Calculated properties

crystal, space group, case, functional, result
Zn4CoMn, P4/mmm, -, GGA-PBEsol, K_0 126 GPa
Co4Nb3TaSi4, P-43m, -, GAM, "m_h* (harmonic average over directions) 0.600 m_0; polycrystalline shear modulus in the Voigt-Reuss-Hill approximation 123.7 GPa; isotropic Young's modulus in the Voigt–Reuss–Hill (VRH) scheme 310.7 GPa; ω_max(Γ) of the simulation cell 389.8 1/cm; energy of mixing ΔE_mix (reference states: NbCoSi and TaCoSi, both in space group F-43m) -0.210 meV per atom; Poisson's ratio from the Hill-averaged bulk and shear moduli 0.256"
WMo2, P4/mmm, -, r2SCAN meta-GGA, ρ(300 K) 6 micro-ohm cm
Ge3C, R3m, uniaxially strained by -1.5% along [11-20], GFN1-xTB (tight binding), electronic density of states near the Fermi level (within about 0.2 eV) 0.128 states/eV per atom; strain energy E_s 0.588 meV per atom; stress along the uniaxial loading direction (positive for tension) -0.642 GPa
Ti2MnB6, R-3m, -, r2SCAN meta-GGA, magnetic moment per atom 0.3 μ_B/atom
CuSrAs, P63/mmc, -, PET-OMat-S (machine-learned potential), enthalpy of formation -0.8 eV atom⁻¹
Hf6N2O, P-31m, -, SevenNet-0 (machine-learned potential), min. optical phonon freq. at Γ (imag. as negative) 88.24 1/cm
ScHfMo4, F-43m, -, r2SCAN meta-GGA, enthalpy of formation -0.1 eV atom⁻¹
AuYBa2O6, Fm-3m, -, DD-r2SCANH, calculated smallest direct gap 3.773 eV
AlCuRu2, Pmmm, -, r2SCAN meta-GGA, mean atomic volume 13 Å^3/atom
Sc3Ga2N5, R3m, -, MACE-MPA-0 (machine-learned potential), enthalpy of formation -1.1 eV atom⁻¹
Hg3Ni2Zr, P6/mmm, -, N12, min. optical phonon freq. at Γ (imag. as negative) -58.93 1/cm